formula  symmetry  case  method  remark  result
RuHfSc4  P4/mmm  -  DFT (PBEsol)  -  density of states within about 0.2 eV of the Fermi level 1.085 states/eV per atom; shear modulus (Hill average) 37.42 GPa; Young's modulus (Hill average) 96.55 GPa; elastic constant C11 164.2 GPa; elastic constant C12 38.25 GPa; elastic constant C13 51.31 GPa
RuMoNbC(11-20) slab  P-6m2  slab thickness = 7.5 Å  HSE06 hybrid DFT  -  density of states within about 0.2 eV of the Fermi level 0.460 states/eV per atom
Ga2Rh2Y(100) slab  P4/nmm  slab thickness = 8.4 Å  BLYP  -  density of states within about 0.2 eV of the Fermi level 0.495 states/eV per atom
Zn6HfSc5(010) slab  Cmmm  slab thickness = 14.0 Å  HSE06 hybrid DFT  -  density of states within about 0.2 eV of the Fermi level 0.722 states/eV per atom
Pt4Ta3(110) slab  I4/mmm  slab thickness = 9.5 Å  optPBE-vdW  -  density of states within about 0.2 eV of the Fermi level 0.642 states/eV per atom
ZnAuMg6(100) slab  I4/mmm  slab thickness = 11.4 Å  HSE06 hybrid DFT  -  density of states within about 0.2 eV of the Fermi level 0.354 states/eV per atom
Ti3Ir2Pt  -  (101) film, about 11 Å thick ({301} on the underlying tetragonal axes), with Ni for the outermost Ir  DFT (PBEsol)  -  density of states within about 0.2 eV of the Fermi level 1.105 states/eV per atom
ZrYGe(100) slab  P4/nmm  slab thickness = 8.3 Å  vdW-DF-cx  -  density of states within about 0.2 eV of the Fermi level 1.042 states/eV per atom
InLaO(100) slab  P4/nmm  slab thickness = 10.1 Å  HISS+SOC  -  density of states within about 0.2 eV of the Fermi level 0.175 states/eV per atom
Al4V5  I4/mmm  -  r2SCAN meta-GGA  -  density of states within about 0.2 eV of the Fermi level 0.528 states/eV per atom
westerveldite (iron arsenide)  -  (001) face, slab thickness = 5.9 Å  HSE06 hybrid DFT  not the ground state  density of states within about 0.2 eV of the Fermi level 0.189 states/eV per atom; spin polarisation near the Fermi level -22.19 %; largest spin moment on one atom 2.948 μB
AgMg2Ca3(110) slab  P4/mmm  slab thickness = 10.5 Å  DFT (PBEsol)  -  density of states within about 0.2 eV of the Fermi level 0.915 states/eV per atom